Calculated properties

[DFT (r2SCAN)] SrIr2CuGa4 (space group R-3m): width of the energy range where the principal components of Re ε differ in sign = 0.00 eV, mean interband ε″ (800–2500 nm) = 35
[r2SCAN+U] Cu3Ni4ZrO12 (space group Im-3): G-modulus = 86.1 GPa, E-modulus = 229 GPa, Poisson coefficient = 0.33, density ρ = 6.41 g/cm^3, incompressibility K = 223 GPa, universal anisotropy index A^U = 0.00
[DFT (r2SCAN)] tetragonal ScIrAl₅ (space group No. 123): V/N = 17.0 Å³ per atom
[DFT (r2SCAN)] Fe6Ga2Al (space group C2/m): closest Fe–Fe contact distance = 2.43 angstrom, Fe–Ga nearest-neighbor distance = 2.53 angstrom, Fe–Al nearest-neighbor distance = 2.56 angstrom
[DFT (r2SCAN)] rhombohedral K₂Cu₃CdF₁₂ (space group No. 166): average volume of potassium atoms by Bader partitioning = 23.1 Å^3, average volume of copper atoms by Bader partitioning = 7.2 Å^3, average volume of cadmium atoms by Bader partitioning = 14.4 Å^3, average volume of fluorine atoms by Bader partitioning = 14.6 Å^3
[DFT (r2SCAN)] Zn2AlO2N (space group Cmc21): energy offset between the first and second valence bands = 0.03 eV
[r2SCAN+rVV10] BaBiBSe4 (space group P21/m): V/N = 25.9 Å³ per atom
[DFT (r2SCAN)] tetragonal LiPu₄Tl₅ (space group No. 123): modulus of the Pu atomic spin moment with SO coupling = 5.30 μ_B